Simulation summary

Task: estimate the SevenNet-l3i5 (machine-learned potential) result for TaNbSnO6 in Cm.
Answer: volume per atom 15 Å³/atom

Task: estimate the HSE06 hybrid DFT result for a (11-20) slab of InAl₃As₂Sb₂ in P3m1 (film thickness 10.6 Å).
Answer: EA 3.7 eV

Q: What does rMS-RPBEl give for Si_Bi (site 2 of 2) in Pd₃Bi in Pmma (sublattice concentration 1/8)?
A: The electronic density of states near the Fermi level (within about 0.4 eV) is 0.586 states/eV per atom.

Task: estimate the PET-OMat-S (machine-learned potential) result for Ag₈CuSn₂ in C2/m.
Answer: formation energy 0.0 eV per atom

Q: What does r2SCAN meta-GGA give for a (100) slab of BaFeRhAs₂ in I-4m2 (film thickness 6.0 Å)?
A: The workfunction is 3.4 eV.

Task: estimate the HSE06 hybrid DFT result for Bi_Te (6-fold site) in BaCaMnTe₃ in Cmcm (sublattice concentration 1/18) (remark: not the ground state).
Answer: calculated largest eigenvalue gap in the neighborhood of the Fermi level 1.160 eV, cell spin magnetic moment 29 Bohr magnetons and largest local magnetic moment (spin contribution) 4.437 Bohr magnetons

Q: What does PBEsol+DMFT give for the (110) surface of TiRuFeAl in F-43m (8.4 Å film)?
A: The maximum long-time d-shell magnetic moment in the paramagnetic phase is 1.396 Bohr magnetons, the largest instantaneous d-shell moment m_inst is 2.143 Bohr magnetons and the quasiparticle mass enhancement 1/Z is 1.937.

Q: What does r2SCAN meta-GGA give for a (001) slab of V₄Pd₅ in I4/mmm (film thickness 5.5 Å)?
A: The nearest-neighbor distance averaged over all atoms is 2.558 Å, the slab thickness d between the centres of the outermost atoms is 3.909 Å and the closest atom–atom distance is 2.428 Å.